Formula; Symmetry; System; Method; Remark; Result
Mg2Cd3HgS6; Cm; Bi substituting for S (next to 3 Cd and 1 Mg), 1 in 18; DSH; doubtful; "computed widest DOS gap near the Fermi level EF 0.906 eV; computed E_LUMO − E_HOMO 0.906 eV"
Ta3Nb4Fe; P4/mmm; V substituting for Nb (14-fold site), 1 in 16; r²SCAN; doubtful; "density of states N(E) averaged over approximately EF ± 0.4 eV 1.050 states/eV per atom; electron spin polarization in an energy window around EF 0.62 %; total magnetic moment per cell 2.387 μ_B; largest on-site spin moment 2.001 μ_B"
Sc₅Si₃; P6₃/mcm, No. 193; substitutional bismuth impurity at the scandium site (8-fold site), doped with 5% bismuth; r²SCAN; -; "a-axis length 7.949 Å; lattice parameter c 5.808 Å; average distance from the dopant site to its 8 nearest neighbors 2.959 Å; per-atom volume change ΔV/V0 1.122 %"
MgTaRh₂ (100); I4/mmm, No. 139; film thickness 4.2 Å; r²SCAN; -; surface energy 1.9 J/m2
Y₃Pt₂Ni; -; thin film exposing the (110) face, t_film ≈ 12 Å, surface ∥ parent {110}_cubic, outermost Pt → Ir; r²SCAN; -; density of states N(E) averaged over approximately EF ± 0.2 eV 0.649 states/eV per atom
ScMnFe2C; P4/mmm; -; GGA-PBEsol; doubtful; magnetic moment per atom 0.7 μ_B/atom
Ru₃NiAl₄; Pmmm, No. 47; substitutional palladium impurity at the nickel site, substituted fraction x = 1/4; r2SCAN+SOC; -; density of states N(E) averaged over approximately EF ± 0.4 eV 0.505 states/eV per atom
Sc4Ir3Ag; R-3m; (11-20) surface, 6.8 Å film; r²SCAN; -; computed electronic band gap 0.0 eV
TiTaW₂; P4mm, No. 99; neutral hydrogen interstitial, supercell size: 32 atoms, reference: pure elements; HSE; doubtful: it includes the strain energy of another functional's geometry; formation enthalpy -0.8 eV
LaPdSi (100); I4₁md, No. 109; film thickness 8.5 Å; vdW-DF2; -; vacuum work function 3.1 eV
La₃Pt₂Si₄; C2/m, No. 12; neutral missing lanthanum atom (site 2 of 2), supercell size: 27 atoms, reference: pure elements; PET-MAD-S 1.6 (machine-learned potential); -; formation enthalpy 4.2 eV
Ba6NiAu; P-31c; (11-20) surface, 7.7 Å film; HSE; doubtful: it includes the strain energy of another functional's geometry; surface energy 0.4 J/m2